Calculated properties

0.5 ML O(3-fold hollow)/Mo(110)-(2×1), Mo atom (bonded to O and 4 Cl, and to O of the surface) of intact adsorbed MoOCl4, coverage 0.89 per nm² by r2SCAN ΔSCF on r2SCAN+rVV10 geometries (remark: not checked against measurements; partly dissociated, with a bond stretched by over 18%; at best metastable, as a reacted form is lower; about the mean of a spin-split line; less sure for a transition metal in a compound) => core-level Mo 3d5/2 binding-energy shift (relative to Mo bonded to O and 4 Cl in gaseous MoOCl4, after adding the adsorbate-free surface's work function) -6.22 eV, initial-state part of the Mo 3d5/2 shift (relative to Mo bonded to O and 4 Cl in gaseous MoOCl4, after adding the adsorbate-free surface's work function) -2.77 eV, final-state (screening) part of the Mo 3d5/2 shift (relative to Mo bonded to O and 4 Cl in gaseous MoOCl4, after adding the adsorbate-free surface's work function) -3.45 eV
amorphous In-Ga-Zn-O (In:Ga:Zn = 1:1:2), O atom (bonded to 1 In, 1 Ga and 1 Zn; 2.91 Å from the defect) at interstitial H (charge -1; as H on metal; nearest metals Zn at 1.7 Å, In at 2.0 Å, In at 2.8 Å, Zn at 3.1 Å and Ga at 3.4 Å) by r2SCAN (remark: such values missed their lab check; a learned potential made the glass; usually not the lowest form at this charge) => quadrupole coupling C_Q of ¹⁷O 4.46 MHz, field-gradient asymmetry η 0.39
AlN(10$\bar{1}$0) with 1 ML NH$_2$ atop surface Al and 1 ML H atop surface N (one per site), band of the symmetric N-H stretch of weakly hydrogen-bonded NH2 bonded to Hf (one mode per cell) at the reacting site before the step N-H* + N-Hf(NH2)3* → (N)2Hf(NH2)2* + NH3 (earlier: HfCl4 binds at N-H and loses Cl as HCl, then NH3 replaces the grafted group's Cl with NH2, releasing HCl (three times)), 0.9 nm² cell by PBEsol (remark: not checked against measurements; another conformer than in r2SCAN+rVV10; rough, from few k-points) => infrared intensity (per cell, summed over both in-plane directions) 290 km/mol
4H-SiC, B$_{\mathrm{C}}$–Ge$_{\mathrm{Si}}$ pair, in its lowest form at each charge by HSE06 (remark: the spin is unsure; not checked against measurements) => lowest principal value of the elastic dipole (positive if it expands the crystal) (charge +1, Fermi level at the valence band top) 7.9 eV, middle principal value of the elastic dipole (positive if it expands the crystal) (charge +1, Fermi level at the valence band top) 9.2 eV, highest principal value of the elastic dipole (positive if it expands the crystal) (charge +1, Fermi level at the valence band top) 14.6 eV
wz-Al$_{0.75}$Sc$_{0.25}$N:Zn,Si with 4.17% Zn and 4.17% Si as percentages of all cation sites, stress-free, one quasi-random Al32Sc12Si2Zn2N48 cell, uniform polarization reversal through the layered hexagonal structure by r2SCAN (remark: not checked against measurements) => switching barrier 142.9 meV per formula unit, energy of the reversed state relative to the start, with the dopants left in place 6.2 meV per formula unit, spontaneous polarization (half the charge switched along c) 117.8 μC/cm²
C1 Mo1 (space group No. 187), vacancy-mediated migration of gallium, on C's site, paired with a vacancy of C, rich limits set by the pure elements or spontaneous vacancies, ignoring other compounds by optB86b-vdW on r2SCAN geometries (remark: the same calculation in r2SCAN missed its lab check; diffusion in real samples may be far faster) => activation energy of diffusion with equilibrium vacancies (Mo-rich) 3.60 eV, activation energy of diffusion with equilibrium vacancies (C-rich) 4.05 eV
cation-codoped polar orthorhombic Hf$_{0.5}$Zr$_{0.5}$O$_2$ containing Ba (6.25% of cation sites) and Nb (12.5% of cation sites), stress-free, one quasi-random Hf13Zr13Nb4Ba2O64 cell by r2SCAN (remark: not checked against measurements) => lattice constant a 5.311 Å, lattice constant b 5.093 Å, lattice constant c 5.106 Å
diamond cubic Si, C$_{\mathrm{Si}}$–Na$_{\mathrm{i}}$ pair, net spin 0 μB at charge +1 and 1 μB at charge 0 by HSE06 (remark: one charge is never the lowest (negative U); the pair isn't bound at some charges; such values missed their lab check) => relaxation energy (charge +1, from the geometry of charge 0) 1.07 eV
alpha-GaN, B$_{\mathrm{Ga}}$–V$_{\mathrm{N}}$ pair, charge +3, Cs symmetry, local vibrational mode: the 3rd highest of 9, mostly of atoms other than the defect's B by RPBE at r2SCAN's lattice => harmonic wavenumber 821 cm-1
reaction Rh(EtCp)(chd)* → Rh(cyclo[C(CHCH3)CHCHCHCH])(chd)* + H* on Rh(111) precovered with 5.7 NH per nm², 1.57 nm² cell, chd: 1,3-cyclohexadiene by harmonic transition-state theory on optB88-vdW//rev-vdW-DF2 (remark: the same calculation in rev-vdW-DF2 missed its lab check on clean surfaces' barriers; the barrier may be too high, as the path starts above the reactants' lowest state; may be too fast, as any rise to the separated fragments isn't counted) => log10 of the forward rate constant in s⁻¹ (200 °C) -0.8, log10 of the forward rate constant in s⁻¹ (300 °C) 1.6, log10 of the forward rate constant in s⁻¹ (400 °C) 3.4
Hf1 O2 (space group No. 29), Sc$_{\mathrm{Hf}}$, charge 0, spin 1/2, about C1 symmetry, nucleus: O with 3 Hf at 2.10 to 2.19 Å and 1 Sc at 2.31 Å, 2.77 Å from the atom with the most spin by DD-PBE0 on HSE06 geometries (remark: a lower, rearranged state exists; the electron may be partly the host's own) => isotropic ¹⁷O hyperfine coupling a -3.57 MHz, axial ¹⁷O hyperfine coupling b (A∥ = a + 2b) -4.11 MHz, quadrupole coupling eQVzz/h of ¹⁷O -1.49 MHz, net spin on the atom (in its Voronoi cell) 0.021 electrons
α-quartz SiO$_2$ (space group No. 154), C$_{\mathrm{Si}}$–Ge$_{\mathrm{Si}}$ pair, in its lowest form at each charge by HSE06 (remark: the supercell may bias an open shell's anisotropy; not checked against measurements) => slope of the formation energy with tensile biaxial strain in the (001) plane (charge +1, Fermi level at the valence band top) 66 meV/%, slope of the formation energy with tensile strain under uniaxial stress along [100] (charge +1, Fermi level at the valence band top, minimum over orientations) 8 meV/%, slope of the formation energy with tensile strain under uniaxial stress along [100] (charge +1, Fermi level at the valence band top, maximum over orientations) 77 meV/%
fourth transition state in the aqueous cleavage of the Zr-O bond of Zr(OH)3-OSi(OH)3 (a cluster model of a silicate of Zr) by H2O2 (keeping its O-O bond), 3 further explicit waters, etchant at 1 mol/L, a path on which the metal first binds the new group; at this point: 2 H transfers by B3LYP-D4/C-PCM => Zr-O distance (bond to the leaving group) 2.343 Å, magnitude of the imaginary frequency 675 cm-1
Ir(C$_2$H$_4$)(acac) + SiH$_2$Cl$_2$ → Ir(SiH$_2$Cl)(C$_2$H$_4$)(acac)Cl (gas phase, oxidative addition), acac: acetylacetonate by r2SCAN-D4//ωB97X-D3(BJ) (remark: the same calculation in ωB97M-V missed its lab check on transition metals' reaction enthalpies) => reaction enthalpy at 298 K -200.6 kJ/mol
nickel at a Σ = 19 (331)[1$\bar{1}$0] symmetrical tilt boundary in an fcc copper bicrystal, one solute atom per 1.11 nm² by r2SCAN (remark: this method missed its lab check) => segregation energy from a substitutional site in bulk Cu (negative if bound) (most stable site) -0.04 eV
SiCl$_3$OCH(CH$_2$N(CH$_3$)$_2$)(CH$_3$) on the Ni/Si-terminated NiSi(010) surface (axis convention b < a < c) by r2SCAN+rVV10//rev-vdW-DF2 (remark: the same calculation in rev-vdW-DF2 missed its lab check; the surface itself rearranges) => adsorption energy (negative if bound) -1.65 eV, formation energy (against CH4(g), NH3(g), H2O(g), SiH4(g), HCl(g) and H2(g)) -0.11 eV
ZrN (space group Fm-3m), (110) surface, 16.2 Å slab, with a stepped cut in a cell of 4.59 × 6.49 Å, for the Zr atom 1.54 Å below the outermost atom by r2SCAN (remark: r2SCAN probably overstates the clean faces' magnetism) => Bader charge 1.78 e, shortest Zr-N distance 2.2 Å, atomic magnetic moment 0.08 μB
B diffusion along the (10-12)[1-210] symmetric tilt grain boundary in hcp Ru by PBEsol (remark: the same calculation in r2SCAN missed its lab check) => activation energy including any defect formation (along [1-210]) 0.89 eV, activation energy including any defect formation (along [10-1-1]) 2.64 eV, activation energy in the easiest direction minus the bulk's -0.92 eV, activation energy in the easiest direction minus the bulk's, plus the segregation energy -1.93 eV
one C atom on free-standing graphene with a divacancy whose 4 rim atoms are replaced by N and O in turn, where it lands by RPBE-D3(0) on r2SCAN+rVV10 geometries => net spin moment 1.58 μB
MgAl$_2$O$_4$ spinel (space group No. 227), Ni$_{\mathrm{Mg}}$ by DD-RSH-CAM (remark: this charge state isn't settled) => distance from the Ni atom to its nearest neighbour, O (charge +4) 1.81 Å, displacement of the Ni atom from the lattice site (charge +4) 0.20 Å, distance from the Ni atom to its nearest neighbour, O (charge +1) 1.85 Å, displacement of the Ni atom from the lattice site (charge +1) 0.00 Å, distance from the Ni atom to its nearest neighbour, O (charge 0) 1.96 Å, displacement of the Ni atom from the lattice site (charge 0) 0.02 Å
amorphous In-Ga-Zn-O (In:Ga:Zn = 3:1:1), In atom (bonded to 6 O; 3.79 Å from the defect) at an O vacancy with one H 2.9 Å away (charge -1; as H on metal; the missing O was bonded to 2 In, 1 Ga and 1 Zn; the metals nearest to the vacant site are In at 1.4 Å, Ga at 1.7 Å, In at 2.5 Å, Zn at 2.5 Å and In at 3.6 Å) by LAK on r2SCAN geometries (remark: such values missed their lab check, which had only other elements; a learned potential made the glass; metals trap two of the electrons, and in HSE06 such forms are almost never as stable as charge +1; the sign means little, as η is near 1) => quadrupole coupling C_Q of ¹¹⁵In -98 MHz
hydrogen interstitial (H_i) in the vicinity of the monolayer WS$_2$/a-HfO$_2$ interface, 4.3 Å into the amorphous HfO2 from interface 1, bonded to 1 Hf + 1 O at charge +1, bonded to 2 Hf at charge -1 by r2SCAN+rVV10 (remark: one site in one model; its depth differs with its charge; the same calculation in HSE06 missed its lab check) => effective correlation energy U (charge 0) -3.59 eV
aqueous cleavage of the Si-Si bond of SiH(OSiH3)2-SiH3 (a cluster model of silicon's native oxide) by OH⁻ with N(CH3)4⁺, 3 further explicit waters, etchant at 1 mol/L, its parts already together, associative path by ωB97M-V/SMD//B3LYP-D4 (remark: this method missed its lab check) => Gibbs energy of the product complex relative to the separated reactants (25 °C) -135.7 kJ/mol
NiAl (space group Pm-3m), Os migration by the vacancy mechanism, on Ni's site, paired with a vacancy of Ni by RPBE on r2SCAN geometries (remark: not checked against measurements) => solute-vacancy binding energy (positive if they attract) 0.04 eV